Computed values

formula; space group; system; method; remark; hole mass (harmonic mean over directions) [m_e]
Ba2ZrSnO6; Fm-3m; on the lattice of Ba2TiSnO6; mBJ; doubtful; 1.295
O5TaV; Pnma; -1.2% biaxial strain parallel to (001); DFT-PBEsol; doubtful; 1.918